Simulation summary

DFT-r2SCAN gives AgInSn2 (R3m) a states at the Fermi level of 0.46 per eV per atom.
DFT-r2SCAN gives Sr2Pd5Ga5 (Pmmm) a states at the Fermi level of 0.43 per eV per atom.
DFT-r2SCAN gives dihafnium nitride (Hf2N) (P4_2/mnm) a states at the Fermi level of 0.40 per eV per atom.
DFT-r2SCAN predicts that IrAuSn2 (P-3m1) has a states at the Fermi level of 0.38 per eV per atom.
DFT-r2SCAN gives MgHfRh2 (Fm-3m) a states at the Fermi level of 0.20 per eV per atom.
DFT-r2SCAN predicts that Ca8Ag2Bi (C2/m) has a states at the Fermi level of 0.60 per eV per atom.
DFT-r2SCAN predicts that MgNi2RhN (P4/mmm) has a states at the Fermi level of 0.79 per eV per atom.
DFT-r2SCAN gives Ca8Pd3Pt2 (Cmmm) a states at the Fermi level of 0.32 per eV per atom.
r2SCAN+rVV10 predicts that La2TeI2 (R-3m) has a states at the Fermi level of 0.51 per eV per atom.
DFT-r2SCAN gives cubic titanium carbide a states at the Fermi level of 0.12 per eV per atom.
DFT-r2SCAN predicts that TlOsO4 (I4_1/a) has a states at the Fermi level of 0.074 per eV per atom.
DFT-r2SCAN gives Ba2Ir2Ga2B (C2/m) a states at the Fermi level of 0.53 per eV per atom.